Simulation summary

ordered LaTiHf0.5Zr0.5Pt2 [No. 21], in the unit cell of La2Sc2HfZrPt4 | r²SCAN | DOS within ~0.2 eV of EF: 0.809 states/eV per atom | modulus of rigidity (Hill average): 35.50 GPa | isotropic Young's modulus in the Voigt–Reuss–Hill (VRH) scheme: 95.20 GPa | ν (Hill average): 0.341 | longitudinal wave velocity of the polycrystalline aggregate: 3.784 km s⁻¹ | aggregate shear-wave velocity VS: 1.859 km s⁻¹
Y2AuMg [No. 225], (111) biaxial strain, ε = -1% | r²SCAN | lattice parameter a: 7.307 Å | calculated density: 6.797 g/cc | average nearest-neighbor distance: 3.150 Å | minimum distance from Au to its nearest neighbors: 3.148 Å | d_max from Au to its first coordination shell: 3.211 Å | strain along the (111) plane normal: 0.714 %
MgPdAu6 [I4/mmm], -2.4% biaxial strain in the (001) plane | PBEsol | reflectance (589 nm): 62.52 % | optical constant k at λ = 589 nm: 3.375 | optical constant k at λ = 193 nm: 1.532
PuI3, 2D slab | HSE06 (remark: doubtful) | electron affinity (EA): 3.91 eV